crystal, symmetry, system, theory, result
TiZnNa2O4, C2221, -, DFT (r2SCAN), volume per atom 14.0 Å³ per atom
Co2Mn3O8, R-3m, -, DFT (r2SCAN), total magnetic moment per atom 0.23 μB per atom
NiMg3O4, Pm-3m, transition: Néel, "PBE+U linear response, Monte Carlo", linear-response Néel temperature TN 337 K
Ir2Ru2B3, P63/mmc, -, DFT (r2SCAN), volume per atom 10.9 Å³ per atom
NiBa2Si2, Cmcm, -, hybrid DFT (HSE06), calculated minimum direct energy gap 0.36 eV
VHgF6, P-1, -, r²SCAN+U, calculated density 5.42 g/cm3; energy relative to competing phases -10 meV per atom
RuBaO2N, Imma, -, DFT (r2SCAN), formation energy from the elements -1.42 eV/atom
Sc2Gd4O9, C2/m, -, DFT (r2SCAN), calculated minimum direct energy gap 4.09 eV